We ran revPBE+D3(BJ) on the (010) Bi$_{3}$Ba$_{2}$ surface in Immm, #71 (slab thickness = 7.8 Å) (remark: doubtful: it includes the strain energy of another functional's geometry) and found that its surface energy is 0.75 J/m^2.